Within HSE06, CrRhO3 (No. 33) is found to have a net magnetic moment of 0.6 μB per atom.
U3Cu3Sn4 (I-43d) was studied in r2SCAN, where its net magnetic moment equals 0.0 μB per atom.
ZnNiSnO4 (No. 74) was studied in r²SCAN+U, where its net magnetic moment equals 0.0 μB per atom.
Within r2SCAN, LiPd3H4 (No. 221) is found to have a net magnetic moment of 0.0 μB per atom.